First-principles data

Within ωB97X-D3(BJ), the gas-phase formation of Ru(NH₂NH)Cl₃ and HCl from RuCl₄ and N₂H₄ by protonolysis is found to have a d(Ru–N) of the new bond in the first product of 1.93 Å, a Mayer bond index for the Ru-N bond formed in the first product of 1.57, a q_Ru (Hirshfeld, product 1) of 0.50 e, a length of the new hydrogen–chlorine bond in the second reaction product of 1.28 Å and a Mayer bond order (MBO) of the newly formed H–Cl bond in the second product of 0.99.